## ordered Ge0.875Si0.125C in P3m1, biaxially strained by -1.6% in the (0001) plane
GFN1-xTB (tight binding) results
density of states within about 0.4 eV of the Fermi level: 0.199 states/eV per atom
energy relative to the unstrained cell: 6.552 meV/atom
mean in-plane stress, positive in tension: -5.139 GPa

## ordered Si0.5Ge0.5 in R-3m
optB88-vdW results
hole mass (harmonic mean over directions): 0.077 m_e

## NbTiCSi in P4/mmm
DFT (PBEsol) results
computed band gap: 0.00 eV

## SnGe2S3 in I4/mmm
DFT-LDA results
volume: 20.2 Å³/atom